First-principles data

the orthorhombic LaOS (1 0 0) surface (Cmce) was studied in DFT-r2SCAN, where its surface energy per unit area equals 0.67 J/m².
Within AMSET without the carriers' screening of phonons (r2SCAN's bands fitted to HSE06's, with spin-orbit coupling), GaAsSe (R-3m) (temperature: 600, bands: hse06, carriers: electrons, doping: 19) is found to have an AMSET electron drift mobility at T = 600 K of 110 cm²/Vs, an electron mobility μ<sub>e</sub> at 600 K along the second-highest-mobility axis (AMSET) of 122 cm²/Vs, a polar optical phonon (POP) fraction of intrinsic electron scattering at 600 K of 75 %, an electron POP scattering rate at 600 K (undoped crystal) of 39.7 per ps, an electron mobility at n = 10¹⁹ cm⁻³ and 600 K (AMSET) of 79 cm²/Vs and an electron conductivity σ<sub>n</sub> at 600 K (10¹⁹ electrons/cm³, AMSET) of 126 S/cm.
Within DFT-r2SCAN, hexagonal AuCsSi (P6<sub>3</sub>/mmc) is found to have a ΔH<sub>f</sub> of -0.25 eV/atom.
Within r2SCAN+rVV10, orthorhombic MoCdSeO<sub>6</sub> (P2<sub>1</sub>2<sub>1</sub>2) is found to have a ΔH<sub>f</sub> of -1.52 eV/atom.
trigonal YTb<sub>2</sub>N (P-3m1) was studied in DFT-r2SCAN (remark: 4f levels left out), where its computed band gap E<sub>g</sub> equals 0.00 eV.
Within AMSET without the carriers' screening of phonons (r2SCAN's bands fitted to HSE06's, with spin-orbit coupling), BiCd2SbI4 (R3m) (temperature: 600, bands: hse06, carriers: electrons, doping: 19) is found to have a Seebeck coefficient calculated with AMSET at 600 K and an electron concentration of 10¹⁹ cm⁻³ of -409 μV/K, a maximum n-type power factor at 600 K (AMSET) of 8.0 μW/(cm K²), an AMSET-calculated best-axis power factor (PF) at 600 K, maximized over electron concentration of 11.5 μW/(cm K²), an AMSET n-type PF_best/PF_worst at 600 K and the optimal doping for the best axis of 11.9 and a maximum n-type thermoelectric figure of merit at 600 K for an assumed κ<sub>L</sub> of 0.39.
Within DFT-r2SCAN, cubic TcMo<sub>2</sub>W (Fm-3m) is found to have a density of 12.77 g cm⁻³, an energy above the lowest-energy combination of other phases of 67 meV atom⁻¹, a cohesive energy per atom of 6.31 eV/atom and a D(E<sub>F</sub>) of 0.98 per eV per atom.
hexagonal TiY<sub>2</sub>N<sub>3</sub> (P6<sub>3</sub>/mmc) was studied in DFT-r2SCAN, where its bulk elastic modulus equals 196 GPa.
WAsS2 (P3) was studied in r2SCAN+rVV10, where its average volume per atom equals 20.9 Å³ per atom.
tetragonal V<sub>4</sub>PbO<sub>9</sub> (P4/n) was studied in r2SCAN+U, where its average volume per atom equals 13.2 Å³ per atom.
the tetragonal Ga<sub>4</sub>SiTe<sub>4</sub> (3 1 0) surface (I-4) was studied in DFT-r2SCAN (remark: perhaps lowered by a distortion), where its surface energy per unit area equals 0.51 J/m².
Within r2SCAN+rVV10, rhombohedral GaCdAsSe (R3m) is found to have a ΔH<sub>f</sub> of -0.54 eV/atom.